CoSn4 (Ccce) by DFT (r2SCAN) -> magnetic moment per atom 0.00 μB per atom
CrSbS4 (C2/m, monoclinic) by r2SCAN+rVV10 -> magnetic moment per atom 0.00 μB per atom
PuH2Br (R-3m) by r2SCAN+rVV10 -> magnetic moment per atom 0.00 μB per atom
Ag3F8 (P21/c, monoclinic) by DFT (r2SCAN) -> magnetic moment per atom 0.00 μB per atom
manganese(IV) carbonate (R-3, rhombohedral) by r2SCAN+U+rVV10 -> magnetic moment per atom 0.33 μB per atom
La7GdO12 (I212121, orthorhombic) by DFT (r2SCAN) -> magnetic moment per atom 0.35 μB per atom
Ba3Gd4O9 (R32, rhombohedral) by DFT (r2SCAN) -> magnetic moment per atom 0.00 μB per atom
AgMn4O8 (I4/m) by r2SCAN+U -> magnetic moment per atom 1.00 μB per atom
AgTa2F12 (P-1, triclinic) by r2SCAN+rVV10 -> magnetic moment per atom 0.07 μB per atom
NiGeO3 (R-3, rhombohedral) by r2SCAN+U -> magnetic moment per atom 0.00 μB per atom
LaCo5 (Imma, orthorhombic) by DFT (r2SCAN) -> magnetic moment per atom 1.28 μB per atom; vs lab value: LaCo5 (CaCu5 type, P6/mmm): saturation moment per atom 1.18 μB (4.2 K)
TcCl3 (R-3m) by r2SCAN+rVV10 -> magnetic moment per atom 0.00 μB per atom